DFT-r2SCAN gives ordered Ta3W1.5Mo0.5 [P2_1/m] a mean atoms-in-molecules (AIM) basin volume for Ta of 15.7 Å^3, a mean atoms-in-molecules (AIM) basin volume for W of 19.3 Å^3 and a mean atoms-in-molecules (AIM) basin volume for Mo of 18.1 Å^3.